Simulation summary

Compound  Symmetry  Functional  N(E) within ~0.4 eV of EF [states/eV per atom]
LaNi2Ga  R-3m  DFT-PBEsol  0.709